Computed values

Compound, Space group, Case, Method, Remark, γ_surf [J m⁻²], measured
bcc iron (111) surface, Im-3m, 11.3 Å slab, EAM (force field), -, 2.0, Fe (Im-3m): mean surface energy = 1.95 J/m² (in ultra high vacuum or helium)
PtSeTe (11-20) surface, P3m1, 5.9 Å slab, PET-MAD-S 1.6 (machine-learned potential), -, 0.8, -
SrCu₂As₂ (100) surface, I4/mmm, 8.3 Å slab, SevenNet-0 (machine-learned potential), -, 0.6, -
WTiO4, Pmma, "(100) surface, 7.9 Å film", DFT (PBEsol), -, 1.1, -
CdZnSeTe (11-20) surface, R3m, 19.7 Å slab, Stillinger-Weber (force field), -, 0.7, -
AgNiAl (110) surface, I4mm, 6.4 Å slab, DFT (PBE), -, 1.2, -
MnVO₄ (001) surface, P2₁/c, 4.9 Å slab, MACE-MPA-0 (machine-learned potential), -, 0.6, -
silica (100) surface, I4₁/amd, 3.5 Å slab, DFT (PBEsol), -, 1.0, SiO2 (phase not stated): mean surface energy = 0.307 J/m² (silica)
yttrium tantalate (001) surface, P2₁, 16.1 Å slab, DFT (PBE), -, 1.7, -
wurtzite gallium arsenide (11-20) surface, P6₃mc, 8.0 Å slab, PBE+D3, doubtful: it includes the strain energy of another functional's geometry, 0.7, "GaAs (F-43m): surface energy = 0.76 J/m² (single crystal, (110) face, double cantilever beam)"
NbMo (010) surface, Cmmm, 13.8 Å slab, AM05, doubtful: it includes the strain energy of another functional's geometry, 2.8, -
ScGaN₂ (100) surface, Pmn2₁, 8.3 Å slab, PET-OMAD-S+D3(BJ) (machine-learned potential), -, 1.9, -
CoFe (010) surface, P2₁/m, 8.0 Å slab, MEAM (force field), -, 2.3, -
TaNb3AsP3, Cm, "(010) surface, 6.7 Å film", optB88-vdW, doubtful: it includes the strain energy of another functional's geometry, 2.6, -
4H-zinc selenide (10-10) surface, P6₃mc, 6.9 Å slab, DFT (PBEsol), -, 0.5, "ZnSe (F-43m): surface energy = 0.6 J/m² ((110) face, fracture energy, fracture experiments)"
rutile tin dioxide (100) surface, P4₂/mnm, 7.3 Å slab, DFT (r2SCAN), -, 1.5, -
wurtzite AlAs, P63mc, "(10-10) surface, 14.0 Å film", r2SCAN+D3(BJ), doubtful: it includes the strain energy of another functional's geometry, 0.9, -
InGaAlP₃ (010) surface, Imm2, 7.9 Å slab, r2SCAN+rVV10, doubtful: it includes the strain energy of another functional's geometry, 1.0, -
rock-salt cesium chloride (001) surface, Fm-3m, 13.8 Å slab, DFT (PBEsol), -, 0.1, -
CdSnTe₂ (11-20) surface, R-3m, 8.9 Å slab, DFT (LDA), doubtful: it includes the strain energy of another functional's geometry, 0.4, -
ε-Au₃In (100) surface, -, 4.7 Å slab, DFT (LDA), doubtful: it includes the strain energy of another functional's geometry, 1.0, -
GeSiO₄ (001) surface, C2, 19.0 Å slab, PBE+D3(BJ), doubtful: it includes the strain energy of another functional's geometry, 1.3, -
CuPt-type InGaP₂ (11-20) surface, -, 6.1 Å slab, PBEsol+D3(BJ), doubtful: it includes the strain energy of another functional's geometry, 1.0, -
TiVMnFe, P4mm, "(110) surface, 6.1 Å film", DFT (PBE), doubtful: it includes the strain energy of another functional's geometry, 2.8, -